With r2SCAN meta-GGA, we obtain for Pd₃AgCu₂ (space group No. 164) (+2.4% shear deformation between [112̄0] and [0001]) (remark: without LO-TO splitting) a top optical phonon of 245 cm⁻¹.